Computed values

- Sb in place of one Ru atom 4.6 Å below the Ru(10-10) surface: r2SCAN+rVV10 on rescaled rev-vdW-DF2 geometries (remark: the same calculation in rev-vdW-DF2 missed its lab check on pure metals) substitution energy E_sub with SbH3 gas minus 3/2 H2 as the Sb reservoir and solid Ru as the Ru reservoir -0.44 eV
- bare MgO (100) substrate, surface O atom (bonded to 4 Mg, and to B of the adsorbate; 0.5 Å above the adsorbate-free surface's top heavy atom) beside intact adsorbed BCl3, coverage = 0.71/nm2: r2SCAN on r2SCAN+rVV10 geometries (remark: a bond of the surface opens) net Bader charge of the oxygen atom in the ground state -1.68 e, Q_Bader of O (final state, incl. core-hole charge) -0.97 e
- Σ3 (110) twist grain boundary in fcc Ag: RPBE (remark: the same calculation in r2SCAN missed its lab check; a lower structure may exist) interfacial energy of the grain boundary 0.352 J m⁻²
- a-In–Ga–Zn–O with cation ratio In:Ga:Zn = 1:3:2, O atom (bonded to 2 Ga and 1 Zn; 2.66 Å from the defect) at an O vacancy (charge 0; the missing O was bonded to 3 Ga; nearest metals Ga at 1.4 Å, Ga at 1.6 Å, Ga at 3.3 Å, Zn at 3.3 Å and Zn at 3.3 Å): r2SCAN (remark: such values missed their lab check; a learned potential made the glass) ¹⁷O quadrupolar coupling constant C_Q 4.91 MHz, electric field gradient asymmetry parameter 0.60
- Nb(CH3)Cl2* → Nb(CH3)Cl* + Cl* on the Si-terminated NbSi2(10-12) surface: rev-vdW-DF2 Nb-Cl separation at the saddle point for the dissociating bond 3.41 Å, imaginary frequency of the transition state (magnitude, rigid slab) 97 cm^-1, net Bader charge on the adsorbate in the activated complex -0.31 e, ZPE correction to Ea,fwd -0.02 eV
- isolated Mo adatom on Ta(110) under 1.5% biaxial tensile strain: transition-state theory on PBEsol with r2SCAN+rVV10's prefactor (remark: not checked against measurements) hopping rate per path in the easiest direction at 25 °C 7.3 s⁻¹, hopping rate per path in the easiest direction at 100 °C 1600 s⁻¹, hopping rate per path in the easiest direction at 250 °C 710000 s⁻¹, hopping rate per path in the easiest direction at 400 °C 2.1e+07 s⁻¹
- amorphous Si28B6P4O75 (BPSG, 3 B : 2 P : 14 Si), one HF molecule, lowest-energy site in one cell, centered 2.58 Å from the nearest atom of the pristine glass, shortest contact H–O 1.56 Å: r2SCAN on r2SCAN+rVV10 geometries (remark: not checked against measurements; the glass is a bond-switching model; for the intact gas, which may also react with the glass) E_sol (vs. free gas, < 0 if bound) -0.75 eV
- amorphous In-Zn oxide (In:Zn = 1:3), O atom (bonded to 1 In and 2 Zn; 3.25 Å from the defect) at an O vacancy holding one H (charge +1; as H on metal; the missing O was bonded to 2 In and 2 Zn; nearest metals Zn at 1.8 Å, In at 2.2 Å, In at 2.4 Å, Zn at 2.6 Å and Zn at 3.0 Å): HSE06 on r2SCAN geometries (remark: such values missed their lab check; a learned potential made the glass) ¹⁷O quadrupolar coupling constant C_Q 3.54 MHz
- [BF(OH)2(H2O)] in aqueous solution, singlet with a tetrahedral ligand arrangement: ωB97M-V/SMD//B3LYP-D4 with 12 explicit outer waters total charge on the outer waters from IAO population analysis 0.20 e
- HfO2 (monoclinic, (001) orientation) on SiO2 (amorphous), Si atom (bonded to 4 O at 1.61 to 1.68 Å; 3.3 Å from the defect's centre; 0.6 Å into the amorphous SiO2 from the interface) at an O vacancy with added 2 H (charge +4; 0.9 Å into the amorphous SiO2 from the interface) in a stack: r2SCAN ΔSCF on HSE06 geometries (remark: atoms' shifts narrowly missed their lab check; one small model of the interface; includes a wider rearrangement of the stack; atoms move off their sites; the passivant doesn't stay bonded at the defect; the defect has rebonded away from its first site; the frozen core made Si's shifts 12% too large in test molecules) defect-induced shift in the Si 2p binding energy of the same atom 0.49 eV
- HfZrO4 (Pc), Ti on Hf's site, polar orthorhombic phase, Hf and Zr in alternate (001) planes, charge +1, spin 1/2, about C1 symmetry, nucleus: Zr with 7 O at 2.03 to 2.29 Å, 2.29 Å from the atom with the most spin: r2SCAN on HSE06 geometries (remark: hardly checked against measurements for such a metal; a lower, rearranged state exists; the isotropic part is numerically unsure by about 3 MHz; the isotropic part lacks core polarization; in a test radical the isotropic part was over 25% off the all-electron value) ⁹¹Zr isotropic hyperfine coupling constant 4.21 MHz
- gaseous Hf(OtBu)2, name: bis(tert-butoxo)hafnium: ωB97M-V//ωB97X-D3(BJ) Hf 6s component of the MO emptied upon vertical ionization 68 %, Hf 5d component of the MO emptied upon vertical ionization 25 %, weight of the vertical-ionisation hole orbital outside the span of the occupied free-atom shells 4 %, r.m.s. radius of the orbital that loses an electron on vertical ionisation 1.9 Å
- Al3O3N in non-crystalline form, reaction Al-O + H2O → Al-OH + H-O of one molecule with one Al-O bond, lowest value found among bonds of this type: r2SCAN+rVV10 (remark: barely checked against measurements; a learned potential made the glass; probably about 0.2 eV too low, to judge by coupled cluster on molecules; the search is unsure in glasses with a metal; the molecule may have easier ways to react; a higher saddle may lie on the way) saddle-point energy (isolated molecule + pristine glass taken as zero) 0.02 eV
- H_O (one H on an O site) in amorphous In-Ga-Zn oxide with In:Ga:Zn = 1:2:1, H bound to Ga/In at 1.66/1.93 Å, q = +1, no O closer to H than the one at 2.51 Å: r2SCAN (remark: a learned potential made the glass; this method's wavenumbers just missed their lab check) highest harmonic vibrational frequency of H 1537 cm^-1, net atomic charge of H from Bader analysis -0.42 e
- Ge(110), with one H on each top Ge atom: r2SCAN+rVV10 (remark: a thin slab's edges, which may be those of its other face) valence band maximum relative to vacuum -4.43 eV, conduction-band minimum (CBM) referenced to vacuum -3.42 eV
- anti-aligned bilayer SnSe2 under interlayer sliding (initial stacking AbC AcB, final stacking AbC BaC), -4% in-plane biaxial strain, sites labeled bottom to top, uppercase for anions and lowercase for cations: LDA (remark: not checked against measurements) monolayer C11^2D 90.9 N/m, monolayer C12^2D 29.0 N/m